Computed values

According to r2SCAN+rVV10, a 3-atom Re cluster on bare wurtzite ZnO(10-10) (lowest flat-lying form) (remark: the flat form may be barely stable, or a saddle) has a minimum Re–Re distance within the cluster of 2.20 Å, a shortest adsorbate–O(surface) distance of 1.98 Å, a cluster charge by Bader (QTAIM) partitioning of 0.61 e, a net Hirshfeld spin moment of the cluster of 3.0 μB and a metal–support adhesion energy of the whole cluster, with the free cluster held in its adsorbed shape (positive if bound) of 6.16 eV.
At the r2SCAN+rVV10 level, a 5-atom Re cluster on β-Si₃N₄(10-10) with 4.5 NH₂ and 4.5 NH per nm² (lowest in energy among the heaped or upright isomers) (remark: may include a change of the surface itself) shows a minimum Re–Re distance within the cluster of 2.27 Å, a shortest adsorbate–N(surface) distance of 2.22 Å, a cluster charge by Bader (QTAIM) partitioning of -0.04 e, a net Hirshfeld spin moment of the cluster of 1.1 μB and a metal–support adhesion energy of the whole cluster, with the free cluster held in its adsorbed shape (positive if bound) of 5.55 eV.
According to DFT-PBEsol, Re ad-cluster of 4 atoms on Rh(111) (lowest-energy flat-lying configuration) has a minimum Re–Re distance within the cluster of 2.39 Å, a shortest adsorbate–Rh(surface) distance of 2.45 Å, a cluster charge by Bader (QTAIM) partitioning of 0.95 e, a net Hirshfeld spin moment of the cluster of 0.0 μB and a metal–support adhesion energy of the whole cluster, with the free cluster held in its adsorbed shape (positive if bound) of 14.87 eV.
According to r2SCAN+rVV10, Re_5 cluster on the clean m-HfO₂(-111) surface (lowest in energy among the heaped or upright isomers) has a minimum Re–Re distance within the cluster of 2.24 Å, a shortest adsorbate–O(surface) distance of 1.94 Å, a cluster charge by Bader (QTAIM) partitioning of 0.53 e, a net Hirshfeld spin moment of the cluster of 0.7 μB and a metal–support adhesion energy of the whole cluster, with the free cluster held in its adsorbed shape (positive if bound) of 9.21 eV.